DFT results

[PET-OMat-S (machine-learned potential)] PbMoSe4 in #88: elastic constant C11 = 46.88 GPa, elastic constant C12 = 30.22 GPa, elastic constant C13 = 23.49 GPa, elastic constant C33 = 24.14 GPa, elastic constant C44 = 3.15 GPa